Calculated properties

1. PdFe7 (#65): r²SCAN magnetic moment per atom 2.41 Bohr magnetons per atom